Calculated properties

## Cd3AsSe4I [P63mc]
HSE06 results
calculated band gap: 2.58 eV

## K9Rh2O9 [C2/m]
r2SCAN results
calculated band gap: 0.28 eV

## cubic Li3Bi
HSE06 results
calculated band gap: 0.80 eV
measured: band gap 0.7 eV (thermal gap)

## KSnI3 [Cmcm]
HSE06 results
calculated band gap: 2.36 eV

## ScPdAl [P-62m]
r2SCAN results
calculated band gap: 0.00 eV

## cubic NaMgF3
HSE06 results
calculated band gap: 8.27 eV

## K2PoO3 [P31m]
HSE06 results
calculated band gap: 4.64 eV

## MnCoRhSb [F-43m]
r2SCAN results
calculated band gap: 0.00 eV

## Ra2BaPoO6 [Fm-3m]
PBEsol results
calculated band gap: 2.12 eV

## Sn2Ge5Te2I10 [P-3m1]
HSE06 results
calculated band gap: 1.27 eV

## Sr2LuTaO6 [C2/m]
HSE06 results
calculated band gap: 5.43 eV

## K2LiScF6 [P-3m1]
HSE06 results
calculated band gap: 8.88 eV